Relaxed structures from a DFT study of interstitial H in amorphous In-Ta oxide (In:Ta = 5:1)

They can include metastable forms and reference structures, such as a clean host or a free molecule. Learned potentials proposed many of the starting structures, and made any amorphous part.

A periodic cell (HIn50O100Ta10, charge +1), relaxed in r2SCAN:
161
Lattice="12.7196 0 0 0 12.7196 0 0 0 12.7196" pbc="T T T"
O 0.331 9.404 0.044
O 5.05 6.289 0.137
In 7.093 4.983 0.443
In 8.9 8.394 0.388
In 3.899 2.067 0.48
O 10 10.21 0.471
O 7.315 11.625 0.597
In 10.385 3.23 0.671
O 3.372 9.164 0.777
Ta 3.381 11.298 0.865
O 3.022 3.994 0.965
O 12.096 2.079 1.192
O 8.319 3.385 1.189
O 8.518 6.405 1.164
O 6.858 8.681 1.324
O 5.694 2.494 1.397
In 7.424 1.332 1.503
In 1.166 3.243 1.583
O 9.499 0.592 1.684
O 3.885 0.146 1.769
In 3.909 5.607 1.809
O 0.054 12.267 1.794
O 12.046 6.942 1.864
In 0.016 10.092 1.934
O 6.083 5.188 2.33
In 6.82 10.568 2.335
O 2.16 10.839 2.302
In 11.294 0.694 2.676
O 10.557 4.086 2.651
In 10.255 6.278 2.66
O 9.55 8.288 2.663
H 9.186 11.993 2.78
O 2.716 6.902 2.905
In 7.204 7.201 2.877
O 6.616 12.598 2.946
O 1.966 1.848 3.029
O 4.824 10.343 3.045
In 3.109 8.963 3.126
O 11.138 10.548 3.231
In 5.61 3.252 3.334
O 0.78 4.425 3.251
In 8.671 3.781 3.447
In 0.686 6.6 3.437
O 0.902 8.861 3.401
O 8.805 11.435 3.498
In 1.57 12.607 3.515
O 7.623 2.096 3.63
O 3.792 4.384 3.689
O 5.283 7.56 3.685
O 8.452 5.821 3.925
O 7.591 9.205 3.936
In 4.796 12.517 3.946
Ta 9.696 9.633 4.009
O 11.851 1.688 4.341
In 11.731 3.802 4.458
O 11.426 5.928 4.472
O 4.991 1.767 4.595
In 2.314 3.119 4.664
In 4.779 5.881 4.744
In 7.78 0.229 4.792
O 3.051 11.902 4.76
O 0.233 11.734 4.897
O 11.057 8.576 5.005
In 5.584 9.382 4.957
In 0.119 9.667 5.147
O 6.27 4.434 5.177
O 3.429 9.068 5.353
O 9.61 3.668 5.46
O 6.131 11.422 5.465
O 0.585 7.245 5.573
O 0.683 3.885 5.844
O 9.707 0.474 5.934
O 9.265 10.16 5.901
O 1.645 1.329 6.038
In 12.238 0.573 6.141
In 8.132 5.202 6.069
Ta 11.347 6.898 6.246
O 9.42 6.925 6.312
O 6.43 7.978 6.259
O 3.554 3.197 6.364
In 5.729 2.598 6.467
In 2.874 10.942 6.549
O 3.915 6.167 6.551
O 7.229 1.017 6.701
In 2.26 7.566 6.757
In 8.261 8.632 6.89
O 1.236 9.619 6.947
O 4.466 0.585 6.987
In 9.245 2.265 7.122
O 11.498 5.251 7.267
O 11.663 2.322 7.354
O 7.476 3.603 7.41
In 9.545 11.678 7.42
Ta 2.874 1.402 7.523
Ta 0.039 3.858 7.646
O 11.662 11.804 7.65
In 6.104 12.071 7.573
O 11.627 8.014 7.736
In 5.489 6.98 7.841
O 1.512 5.699 7.897
O 4.468 10.672 7.916
In 3.355 4.57 8.025
O 7.431 6.044 7.974
O 2.067 12.382 7.973
O 7.74 10.758 8.094
O 1.791 2.933 8.269
O 3.577 8.113 8.294
O 4.626 2.683 8.446
In 12.675 9.693 8.653
O 9.663 0.565 8.919
O 8.695 8.416 8.886
O 9.303 3.417 9.046
O 5.106 5.33 9.032
O 6.11 8.59 9.051
Ta 7.681 4.7 9.315
Ta 4.322 9.429 9.425
In 11.603 0.011 9.629
O 12.663 3.828 9.618
O 6.203 0.264 9.684
O 3.208 1.217 9.749
In 10.382 7.561 9.733
O 10.79 9.709 9.704
O 1.12 8.376 9.836
O 6.88 2.841 9.907
In 1.186 6.278 9.917
Ta 7.579 9.607 9.912
O 9.185 5.686 9.999
Ta 5.183 1.901 10.092
O 0.259 11.137 10.132
In 2.071 12.181 10.144
O 2.671 4.729 10.24
In 8.654 1.736 10.329
O 11.863 6.25 10.268
O 5.811 10.549 10.347
O 3.039 10.374 10.445
O 0.493 1.052 10.473
In 1.694 2.834 10.5
In 10.824 4.351 10.489
O 4.174 8.082 10.944
O 8.147 11.222 10.852
O 6.831 5.125 11.083
In 4.565 5.313 11.058
O 4.597 3.155 11.409
O 10.203 2.519 11.451
O 7.501 8.561 11.471
In 11.455 10.047 11.613
Ta 6.324 11.997 11.612
In 2.093 8.693 11.725
O 11.189 12.309 11.746
O 4.975 0.646 11.818
O 10.551 7.928 11.887
O 7.745 0.848 11.994
O 1.472 6.701 12.041
O 2.137 12.003 12.396
O 1.82 2.071 12.528
O 11.479 4.731 12.512
In 12.165 6.699 12.518
In 0.254 0.565 12.588
In 5.327 8.476 12.63
In 9.303 12.072 12.635
O 5.076 10.845 12.699

A periodic cell (HIn50O100Ta10, charge +1), relaxed in HSE06:
161
Lattice="12.7196 0 0 0 12.7196 0 0 0 12.7196" pbc="T T T"
O 0.327 9.429 0.033
O 5.129 10.845 0.034
O 4.976 6.277 0.084
In 8.827 8.359 0.336
In 7.136 4.935 0.384
O 9.813 10.2 0.405
In 3.91 2.058 0.469
O 7.294 11.8 0.611
In 10.394 3.091 0.685
O 3.356 9.18 0.762
Ta 3.387 11.289 0.877
O 3.003 3.949 0.99
O 8.524 6.389 1.109
O 12.133 2.03 1.232
O 8.317 3.385 1.18
O 6.804 8.621 1.309
O 9.547 0.826 1.445
O 5.689 2.426 1.431
In 7.427 1.305 1.514
In 1.165 3.169 1.611
O 3.949 0.112 1.775
In 3.892 5.571 1.765
O 12.058 6.934 1.896
In 0.124 10.081 1.934
O 0.001 12.241 1.871
In 6.654 10.567 2.13
O 6.064 5.181 2.236
O 2.171 10.866 2.323
O 10.589 4.088 2.631
In 10.279 6.269 2.71
In 11.109 0.47 2.779
In 7.242 7.069 2.779
O 9.32 8.141 2.898
H 8.924 11.981 2.867
O 2.823 6.904 2.972
O 4.796 10.343 3.049
O 11.088 10.291 3.007
O 6.746 12.51 3.026
O 1.984 1.829 3.076
O 0.82 4.425 3.243
In 3.113 8.994 3.179
In 5.636 3.266 3.331
In 8.736 3.716 3.421
In 0.729 6.588 3.444
O 0.948 8.851 3.424
O 7.632 2.088 3.628
In 1.508 12.621 3.58
O 3.816 4.382 3.668
O 9.385 11.945 3.714
O 5.504 7.583 3.77
O 7.697 9.79 3.801
O 8.44 5.72 3.894
In 4.821 12.523 3.947
Ta 9.673 9.682 4.02
O 11.793 1.641 4.308
In 11.761 3.761 4.416
O 11.463 5.902 4.486
O 5.034 1.762 4.576
In 2.322 3.142 4.657
In 4.753 5.916 4.691
In 7.803 0.255 4.85
O 0.087 11.699 4.837
O 3.043 11.924 4.764
In 5.678 9.445 4.938
O 11.032 8.578 5.015
O 6.232 4.455 5.16
In 0.108 9.631 5.163
O 3.501 9.083 5.341
O 9.621 3.678 5.443
O 6.071 11.457 5.511
O 0.6 7.253 5.566
O 0.676 3.869 5.83
O 9.317 10.192 5.933
In 8.108 5.198 6.019
O 9.729 0.545 6.091
In 12.155 0.565 6.139
O 1.588 1.294 6.053
Ta 11.35 6.889 6.237
O 9.425 6.9 6.307
O 6.526 8.109 6.284
O 3.535 3.193 6.351
In 5.706 2.593 6.458
O 3.931 6.199 6.511
In 2.915 10.925 6.538
O 7.21 1.025 6.714
In 2.26 7.56 6.77
In 8.368 8.64 6.942
O 1.255 9.624 6.927
O 4.46 0.642 7.003
In 9.265 2.344 7.102
O 11.529 5.264 7.27
O 11.66 2.35 7.351
O 7.475 3.622 7.372
Ta 2.832 1.392 7.508
In 9.55 11.708 7.493
Ta 0.044 3.851 7.637
In 6.083 12.088 7.584
O 11.636 8.015 7.71
O 11.664 11.807 7.666
In 5.499 7.029 7.784
O 1.539 5.707 7.904
O 7.406 6.041 7.95
O 4.459 10.709 7.942
In 3.353 4.578 8.004
O 2.107 12.369 7.98
O 7.744 10.774 8.125
O 3.601 8.161 8.239
O 1.781 2.932 8.257
O 4.622 2.741 8.45
In 12.716 9.655 8.672
O 8.706 8.434 8.943
O 9.3 3.404 9.008
O 5.041 5.411 9.002
O 9.7 0.466 9.059
O 6.079 8.603 9.055
Ta 7.689 4.697 9.275
Ta 4.294 9.446 9.427
O 12.657 3.824 9.611
O 6.153 0.274 9.662
O 3.194 1.246 9.739
O 10.87 9.636 9.75
In 11.638 12.675 9.671
In 10.391 7.542 9.767
O 1.188 8.33 9.795
O 6.879 2.849 9.855
In 1.18 6.244 9.936
Ta 7.524 9.611 9.912
O 9.199 5.658 9.957
Ta 5.17 1.925 10.066
O 0.3 11.121 10.104
In 2.077 12.197 10.155
In 8.659 1.754 10.29
O 2.65 4.698 10.261
O 11.863 6.235 10.295
O 5.772 10.567 10.35
O 0.487 1.031 10.523
In 1.673 2.812 10.504
In 10.829 4.332 10.51
O 3.031 10.394 10.461
O 4.128 8.105 10.926
O 8.093 11.196 10.877
O 6.837 5.118 11.045
In 4.563 5.29 11.015
O 10.187 2.519 11.426
O 4.64 3.158 11.415
O 7.425 8.544 11.457
Ta 6.303 12.04 11.578
In 2.061 8.691 11.71
In 11.394 10.007 11.679
O 4.93 0.644 11.788
O 11.223 12.23 11.792
O 7.701 0.859 11.886
O 10.54 7.894 11.934
O 1.423 6.715 12.053
O 2.136 11.996 12.433
O 1.844 2.04 12.531
O 11.409 4.691 12.533
In 12.133 6.627 12.552
In 5.283 8.429 12.599
In 9.284 12.122 12.57
In 0.251 0.541 12.654

A periodic cell (HIn50O100Ta10, charge -1), relaxed in r2SCAN:
161
Lattice="12.7196 0 0 0 12.7196 0 0 0 12.7196" pbc="T T T"
O 5.107 10.88 0.023
O 5.038 6.313 0.112
In 8.781 8.442 0.195
In 3.941 2.092 0.449
In 7.133 5.016 0.403
O 9.898 10.241 0.472
O 7.304 11.804 0.624
In 10.403 3.043 0.698
O 3.344 9.186 0.763
O 3.049 4.029 0.931
Ta 3.381 11.326 0.881
O 12.251 2.181 1.071
O 8.521 6.483 1.092
O 8.314 3.427 1.172
O 6.836 8.719 1.334
O 5.714 2.45 1.411
O 9.622 0.889 1.471
In 7.462 1.31 1.517
In 1.223 3.242 1.552
O 3.936 0.161 1.761
In 3.941 5.622 1.79
O 12.648 12.283 1.839
O 12.081 6.971 1.865
In 0.088 10.091 1.874
In 6.731 10.616 2.223
O 6.096 5.204 2.285
O 2.128 10.905 2.294
O 10.587 4.122 2.602
In 10.275 6.318 2.641
In 7.295 7.249 2.826
O 9.406 8.257 2.822
O 2.785 6.914 2.946
In 10.907 0.05 2.979
O 2.043 1.876 3.018
O 4.77 10.387 3.011
O 6.66 12.557 3.025
In 3.104 9.001 3.117
O 11.189 10.416 3.142
O 0.837 4.429 3.243
In 5.647 3.276 3.316
In 8.714 3.765 3.381
In 0.717 6.592 3.436
O 0.943 8.86 3.373
In 1.421 12.705 3.52
O 7.645 2.096 3.628
O 3.828 4.411 3.667
O 5.404 7.608 3.673
O 9.208 11.706 3.724
O 8.453 5.792 3.879
O 7.589 9.55 3.904
In 4.76 12.548 3.941
Ta 9.623 9.75 4.049
O 11.791 1.557 4.206
In 11.743 3.714 4.357
O 11.457 5.906 4.453
O 4.999 1.792 4.57
In 2.323 3.174 4.632
In 4.81 5.934 4.696
O 2.966 11.952 4.718
In 7.829 0.196 4.798
O 0.078 11.752 4.844
In 5.603 9.434 4.932
O 11.031 8.611 5.009
In 0.097 9.678 5.089
O 6.261 4.453 5.16
O 3.461 9.094 5.32
O 9.631 3.658 5.417
O 0.604 7.26 5.538
O 6.029 11.441 5.509
O 0.637 3.853 5.808
O 9.776 0.512 6.05
O 1.592 1.325 6.026
In 8.143 5.191 6.012
O 9.271 10.15 5.974
In 12.148 0.611 6.128
Ta 11.338 6.922 6.193
O 6.453 8.006 6.208
O 3.533 3.209 6.334
O 9.413 6.922 6.276
In 5.729 2.585 6.443
O 3.917 6.188 6.501
In 2.906 10.973 6.513
O 7.24 0.994 6.679
In 2.264 7.595 6.734
In 8.258 8.611 6.937
O 1.253 9.655 6.87
O 4.456 0.628 6.972
In 9.268 2.302 7.115
O 11.492 5.277 7.249
O 11.642 2.361 7.366
O 7.493 3.599 7.363
Ta 2.835 1.411 7.493
In 9.559 11.673 7.492
Ta 0.025 3.895 7.627
In 6.093 12.077 7.594
O 11.675 8.004 7.694
O 11.688 11.814 7.659
In 5.488 7.017 7.799
O 1.511 5.7 7.859
O 7.419 6.044 7.915
O 4.441 10.709 7.93
In 3.356 4.585 7.991
O 2.083 12.39 7.97
O 1.779 2.949 8.245
O 3.605 8.16 8.226
O 7.739 10.763 8.154
O 4.631 2.736 8.416
In 0.024 9.729 8.604
O 8.697 8.389 8.89
O 9.691 0.539 8.971
O 9.305 3.435 9.027
O 5.091 5.373 8.995
O 6.121 8.596 9.032
Ta 7.684 4.727 9.281
Ta 4.364 9.434 9.423
In 11.645 0.004 9.644
O 6.173 0.302 9.645
O 12.659 3.853 9.608
O 10.906 9.719 9.623
O 3.208 1.258 9.71
In 10.415 7.604 9.713
O 1.17 8.363 9.748
O 6.888 2.874 9.85
In 1.174 6.276 9.891
O 9.182 5.707 9.959
Ta 7.638 9.616 9.995
Ta 5.18 1.951 10.061
O 0.326 11.15 10.109
O 2.67 4.744 10.216
In 2.11 12.209 10.169
In 8.653 1.752 10.305
O 11.857 6.251 10.255
O 5.796 10.582 10.355
O 0.5 1.065 10.502
In 1.692 2.84 10.486
In 10.801 4.35 10.506
O 3.078 10.394 10.468
O 4.083 8.046 10.896
H 9.096 9.321 10.936
O 8.088 11.334 10.881
O 6.833 5.159 11.042
In 4.559 5.378 11.019
O 10.232 2.477 11.408
O 4.646 3.213 11.384
O 7.107 8.51 11.503
In 11.372 10.038 11.605
Ta 6.301 12.051 11.586
In 2.064 8.718 11.662
O 11.205 12.264 11.737
O 4.915 0.674 11.758
O 7.672 0.932 11.936
O 10.585 7.928 11.907
O 1.436 6.718 12.018
O 2.124 12.021 12.423
O 1.929 2.051 12.474
O 11.26 4.768 12.532
In 12.137 6.646 12.52
In 0.235 0.588 12.643
In 5.268 8.486 12.602
In 9.302 12.152 12.619
O 0.322 9.443 12.691

A periodic cell (HIn50O100Ta10, charge -1), relaxed in HSE06:
161
Lattice="12.7196 0 0 0 12.7196 0 0 0 12.7196" pbc="T T T"
O 5.104 10.903 0.022
O 4.99 6.316 0.09
In 8.734 8.429 0.165
In 3.956 2.085 0.432
In 7.162 4.995 0.391
O 9.825 10.22 0.446
O 7.284 11.835 0.639
In 10.418 3.06 0.694
O 3.334 9.209 0.739
Ta 3.376 11.33 0.873
O 12.262 2.192 1.047
O 3.075 3.992 0.983
O 8.507 6.489 1.085
O 8.331 3.419 1.17
O 6.808 8.71 1.334
O 5.721 2.409 1.419
O 9.62 0.867 1.467
In 7.47 1.293 1.524
In 1.241 3.216 1.568
O 3.921 0.152 1.765
In 3.945 5.618 1.792
O 12.07 6.959 1.872
In 0.095 10.112 1.888
O 12.656 12.297 1.853
O 6.089 5.177 2.238
In 6.7 10.619 2.205
O 2.127 10.907 2.293
O 10.593 4.139 2.6
In 10.277 6.334 2.678
In 7.301 7.22 2.799
O 2.778 6.942 2.891
O 9.358 8.223 2.905
In 10.921 0.068 2.977
O 4.761 10.361 3.008
O 2.01 1.876 3.063
In 3.083 9.017 3.121
O 11.138 10.39 3.075
O 6.663 12.543 3.056
O 0.845 4.44 3.227
In 5.643 3.266 3.3
In 8.732 3.757 3.372
In 0.726 6.601 3.423
O 0.931 8.883 3.389
In 1.433 12.691 3.53
O 7.658 2.101 3.61
O 3.843 4.428 3.681
O 5.461 7.564 3.711
O 9.266 11.758 3.796
O 8.44 5.764 3.867
O 7.6 9.647 3.886
In 4.768 12.531 3.972
Ta 9.614 9.774 4.057
O 11.751 1.582 4.218
In 11.761 3.731 4.343
O 11.475 5.921 4.45
O 5.005 1.79 4.557
In 2.331 3.19 4.638
In 4.848 5.906 4.726
O 2.962 11.944 4.73
In 7.846 0.235 4.785
O 0.032 11.764 4.806
In 5.613 9.408 4.922
O 11.038 8.639 5.019
In 0.095 9.699 5.107
O 6.279 4.425 5.155
O 3.463 9.077 5.306
O 9.644 3.686 5.401
O 0.627 7.252 5.534
O 5.937 11.395 5.524
O 0.649 3.864 5.795
O 1.571 1.321 6.044
In 8.148 5.183 6.004
O 9.27 10.159 5.983
O 9.761 0.569 6.094
In 12.135 0.625 6.123
Ta 11.358 6.938 6.187
O 6.477 8.026 6.236
O 3.532 3.209 6.335
O 9.429 6.905 6.277
In 5.731 2.561 6.434
O 3.938 6.193 6.506
In 2.931 10.961 6.519
O 7.199 0.953 6.643
In 2.292 7.602 6.712
In 8.296 8.6 6.926
O 1.259 9.668 6.864
O 4.451 0.649 6.975
In 9.326 2.364 7.102
O 11.526 5.298 7.237
O 11.651 2.4 7.343
O 7.524 3.574 7.347
Ta 2.826 1.412 7.485
In 9.542 11.714 7.49
Ta 0.05 3.917 7.615
O 11.663 11.84 7.641
In 6.077 12.063 7.577
O 11.692 8.02 7.668
In 5.495 7.032 7.814
O 1.525 5.688 7.872
O 7.395 5.999 7.917
In 3.359 4.584 7.995
O 4.429 10.727 7.951
O 2.105 12.395 7.964
O 1.785 2.952 8.245
O 3.617 8.188 8.203
O 7.745 10.79 8.17
O 4.654 2.756 8.413
In 0.055 9.683 8.626
O 8.697 8.398 8.881
O 9.712 0.499 9.033
O 9.319 3.425 9.024
O 5.035 5.413 9.011
O 6.109 8.608 9.039
Ta 7.702 4.698 9.279
Ta 4.349 9.442 9.436
O 6.154 0.298 9.64
O 12.656 3.851 9.594
O 3.208 1.271 9.702
In 10.389 7.595 9.742
O 1.216 8.341 9.744
O 10.963 9.656 9.67
In 11.657 12.681 9.652
O 6.906 2.855 9.843
O 9.185 5.687 9.947
In 1.169 6.264 9.904
Ta 5.185 1.946 10.044
Ta 7.617 9.623 9.978
O 0.348 11.154 10.059
O 2.648 4.73 10.248
O 11.85 6.258 10.247
In 2.113 12.219 10.154
In 8.672 1.747 10.306
O 5.786 10.587 10.355
O 0.493 1.054 10.513
In 1.68 2.83 10.483
In 10.815 4.349 10.5
O 3.066 10.412 10.461
O 4.067 8.086 10.899
H 9.087 9.312 10.904
O 8.065 11.312 10.901
O 6.847 5.129 11.042
In 4.557 5.336 11.026
O 10.213 2.51 11.416
O 4.664 3.201 11.378
O 7.09 8.52 11.495
In 11.334 10.009 11.646
Ta 6.3 12.056 11.581
O 4.926 0.686 11.748
In 2.047 8.725 11.669
O 11.213 12.229 11.756
O 7.69 0.911 11.918
O 10.556 7.904 11.928
O 1.396 6.741 12.019
O 2.122 12.027 12.421
O 1.938 2.057 12.472
O 11.261 4.769 12.515
In 12.116 6.638 12.532
In 0.24 0.585 12.643
In 5.252 8.477 12.595
In 9.291 12.145 12.617
O 0.307 9.471 12.703

A periodic cell (HIn50O100Ta10, charge -1), relaxed in r2SCAN:
161
Lattice="12.7196 0 0 0 12.7196 0 0 0 12.7196" pbc="T T T"
O 0.313 9.455 0.007
O 5.055 6.285 0.068
In 9.383 12.218 0.084
In 8.834 8.359 0.292
O 9.77 10.174 0.253
In 3.904 2.073 0.446
In 7.051 5.081 0.4
O 7.343 11.788 0.607
In 10.353 3.092 0.691
O 3.396 9.154 0.73
O 2.978 4.024 0.882
Ta 3.444 11.3 0.885
O 12.178 2.112 1.119
O 8.498 6.459 1.146
O 8.232 3.538 1.152
O 6.822 8.694 1.285
O 5.654 2.523 1.407
O 9.486 1.19 1.505
In 7.39 1.401 1.501
H 10.662 11.764 1.476
In 1.165 3.215 1.557
O 3.987 0.161 1.74
In 3.897 5.594 1.737
O 12.069 6.949 1.861
In 0.187 10.149 1.912
O 0.185 12.328 1.926
In 6.778 10.606 2.206
O 6.025 5.277 2.326
O 2.248 10.835 2.314
O 10.558 4.145 2.602
In 10.267 6.343 2.681
O 9.457 8.323 2.736
In 10.961 0.227 2.799
In 7.263 7.294 2.864
O 2.072 1.901 3.006
O 2.813 6.882 2.957
O 4.829 10.411 2.989
O 6.731 12.579 2.99
In 3.176 8.968 3.123
O 0.796 4.425 3.234
In 5.614 3.313 3.338
In 8.674 3.807 3.347
O 11.357 10.298 3.302
In 0.722 6.584 3.42
O 1.002 8.818 3.373
In 1.513 0.004 3.586
O 7.571 2.169 3.649
O 3.781 4.403 3.645
O 5.358 7.685 3.683
O 9.279 11.679 3.706
O 8.432 5.841 3.898
O 7.601 9.488 3.868
In 4.833 12.565 3.912
Ta 9.666 9.78 4.045
O 11.791 1.548 4.205
In 11.712 3.711 4.361
O 11.426 5.885 4.473
O 4.967 1.807 4.566
In 2.312 3.175 4.634
In 4.739 5.97 4.627
O 3.07 11.969 4.724
In 7.894 0.219 4.764
In 5.621 9.476 4.952
O 0.28 11.716 4.984
O 10.991 8.548 5.087
In 0.066 9.64 5.05
O 6.206 4.508 5.174
O 3.468 9.116 5.328
O 9.599 3.648 5.4
O 0.585 7.215 5.534
O 6.11 11.473 5.474
O 0.624 3.844 5.805
O 9.779 0.495 6.035
O 1.62 1.329 5.995
In 8.104 5.187 6.008
O 9.266 10.136 5.968
In 12.136 0.562 6.111
Ta 11.34 6.89 6.21
O 6.473 8.022 6.205
O 3.532 3.218 6.335
O 9.41 6.861 6.333
In 5.717 2.602 6.433
O 3.885 6.205 6.459
In 2.816 10.961 6.479
O 7.257 1.028 6.647
In 2.235 7.586 6.725
In 8.298 8.568 6.929
O 1.209 9.598 6.88
O 4.473 0.649 6.975
In 9.242 2.294 7.093
O 11.643 2.31 7.344
O 11.475 5.231 7.266
O 7.465 3.619 7.365
Ta 2.838 1.409 7.479
In 9.545 11.663 7.484
In 6.089 12.101 7.55
Ta 0.005 3.852 7.622
In 5.46 7.01 7.748
O 11.665 11.773 7.672
O 11.648 7.952 7.756
O 1.497 5.703 7.866
O 7.395 6.064 7.938
O 4.419 10.708 7.872
In 3.328 4.586 7.968
O 2.068 12.392 7.954
O 7.711 10.767 8.097
O 1.778 2.931 8.24
O 3.567 8.137 8.23
O 4.627 2.737 8.426
In 12.676 9.714 8.609
O 8.693 8.42 8.929
O 9.677 0.527 8.951
O 9.305 3.42 8.996
O 5.027 5.394 8.96
O 6.079 8.621 8.971
Ta 7.693 4.723 9.269
Ta 4.297 9.459 9.37
In 11.621 0.005 9.649
O 6.206 0.293 9.626
O 12.647 3.797 9.596
O 3.215 1.235 9.718
In 10.434 7.557 9.691
O 10.812 9.707 9.664
O 1.132 8.377 9.786
O 6.887 2.875 9.862
O 9.208 5.692 9.933
In 1.191 6.287 9.898
Ta 7.526 9.621 9.891
Ta 5.187 1.93 10.053
O 0.287 11.128 10.112
O 2.647 4.725 10.224
In 2.075 12.207 10.157
In 8.659 1.749 10.285
O 11.883 6.218 10.268
O 5.765 10.578 10.306
O 3.028 10.387 10.421
O 0.505 1.041 10.496
In 1.687 2.821 10.483
In 10.817 4.334 10.501
O 8.096 11.198 10.839
O 4.138 8.082 10.877
O 6.826 5.183 11
In 4.553 5.334 10.984
O 10.211 2.501 11.402
O 4.632 3.187 11.381
O 7.359 8.521 11.425
In 11.386 10.053 11.606
Ta 6.365 12.036 11.573
In 2.067 8.728 11.687
O 11.209 12.294 11.735
O 4.979 0.662 11.767
O 10.553 7.905 11.849
O 7.733 0.87 11.905
O 1.449 6.732 12.033
O 2.179 11.975 12.421
O 1.893 2.021 12.482
O 11.328 4.74 12.528
In 12.134 6.652 12.513
In 5.319 8.483 12.55
In 0.259 0.554 12.667
O 5.159 10.849 12.707

A periodic cell (HIn50O100Ta10, charge -1), relaxed in HSE06:
161
Lattice="12.7196 0 0 0 12.7196 0 0 0 12.7196" pbc="T T T"
O 5.041 6.278 0.048
O 0.307 9.486 0.012
O 5.173 10.883 0.007
In 9.39 12.208 0.093
In 8.8 8.355 0.242
O 9.745 10.159 0.255
In 3.919 2.066 0.423
In 7.063 5.081 0.394
O 7.342 11.833 0.629
In 10.354 3.103 0.692
O 3.393 9.181 0.687
O 3.013 3.991 0.939
Ta 3.434 11.303 0.87
O 12.196 2.142 1.09
O 8.478 6.483 1.137
O 8.233 3.542 1.153
O 6.806 8.703 1.269
O 5.656 2.455 1.42
O 9.492 1.191 1.488
In 7.4 1.378 1.52
H 10.65 11.753 1.511
In 1.19 3.2 1.577
In 3.911 5.594 1.748
O 3.957 0.147 1.751
O 12.06 6.941 1.864
In 0.179 10.166 1.916
O 0.179 12.341 1.925
In 6.732 10.617 2.178
O 6.009 5.225 2.292
O 2.237 10.829 2.298
O 10.545 4.157 2.604
In 10.269 6.345 2.699
In 10.957 0.245 2.805
O 9.414 8.279 2.826
O 2.801 6.922 2.883
In 7.305 7.322 2.856
O 4.813 10.379 2.997
O 6.715 12.56 3.022
O 2.035 1.905 3.058
In 3.148 8.988 3.136
O 0.796 4.445 3.218
In 5.596 3.29 3.318
In 8.664 3.808 3.336
O 11.316 10.224 3.26
In 0.731 6.599 3.402
O 0.988 8.842 3.393
O 7.585 2.16 3.633
In 1.512 12.714 3.58
O 3.789 4.426 3.675
O 5.424 7.636 3.709
O 7.599 9.558 3.837
O 9.317 11.71 3.766
O 8.412 5.822 3.89
In 4.821 12.546 3.942
Ta 9.65 9.796 4.066
O 11.736 1.581 4.208
In 11.717 3.733 4.346
O 11.43 5.903 4.471
O 4.972 1.797 4.558
In 2.312 3.196 4.646
In 4.807 5.938 4.654
O 3.043 11.951 4.734
In 7.888 0.232 4.761
In 5.638 9.451 4.943
O 0.186 11.75 4.907
O 10.999 8.583 5.14
In 0.054 9.68 5.052
O 6.233 4.464 5.168
O 3.482 9.101 5.319
O 9.595 3.667 5.388
O 0.605 7.195 5.532
O 6.054 11.443 5.487
O 0.625 3.848 5.792
O 1.598 1.321 6.02
In 8.116 5.18 6.003
O 9.239 10.134 5.983
O 9.757 0.53 6.07
In 12.113 0.581 6.099
Ta 11.367 6.904 6.207
O 6.497 8.036 6.229
O 3.529 3.212 6.34
O 9.428 6.844 6.339
In 5.717 2.586 6.424
O 3.912 6.211 6.454
In 2.855 10.942 6.495
O 7.227 1.01 6.623
In 2.258 7.585 6.701
In 8.331 8.539 6.939
O 1.21 9.616 6.855
O 4.467 0.663 6.977
In 9.261 2.334 7.072
O 11.643 2.337 7.321
O 11.506 5.241 7.253
O 7.486 3.607 7.358
Ta 2.829 1.406 7.474
In 9.539 11.688 7.486
In 6.077 12.097 7.54
Ta 0.017 3.858 7.612
O 11.65 11.793 7.65
In 5.461 7.023 7.76
O 11.668 7.938 7.763
O 1.517 5.699 7.877
O 7.372 6.03 7.944
O 4.424 10.722 7.892
In 3.327 4.583 7.967
O 2.097 12.387 7.952
O 7.716 10.802 8.124
O 1.781 2.934 8.237
O 3.571 8.174 8.202
O 4.654 2.757 8.425
In 12.712 9.681 8.619
O 8.707 8.444 8.937
O 9.703 0.483 9.006
O 9.317 3.399 8.986
O 4.958 5.442 8.974
O 6.07 8.636 8.965
Ta 7.719 4.698 9.266
Ta 4.286 9.462 9.384
O 6.188 0.287 9.622
O 12.638 3.787 9.581
O 3.217 1.25 9.708
In 10.441 7.55 9.696
O 10.873 9.666 9.689
In 11.638 12.684 9.653
O 1.176 8.363 9.778
O 6.908 2.855 9.856
O 9.228 5.675 9.903
In 1.195 6.28 9.906
Ta 7.505 9.632 9.876
Ta 5.197 1.929 10.037
O 0.312 11.132 10.068
In 2.082 12.218 10.146
In 8.687 1.742 10.283
O 2.626 4.711 10.26
O 11.891 6.218 10.269
O 5.754 10.581 10.317
O 3.023 10.403 10.416
O 0.502 1.031 10.505
In 1.677 2.813 10.476
In 10.83 4.335 10.501
O 4.134 8.108 10.874
O 8.078 11.17 10.864
O 6.848 5.154 10.991
In 4.555 5.297 10.987
O 10.196 2.532 11.41
O 4.652 3.178 11.374
O 7.339 8.515 11.403
In 11.367 10.036 11.631
Ta 6.373 12.047 11.571
In 2.051 8.734 11.69
O 4.991 0.673 11.756
O 11.224 12.266 11.751
O 7.755 0.843 11.873
O 10.542 7.891 11.855
O 1.416 6.755 12.033
O 2.181 11.988 12.412
O 1.905 2.032 12.478
O 11.291 4.759 12.521
In 12.119 6.642 12.52
In 5.307 8.474 12.542
In 0.264 0.565 12.666
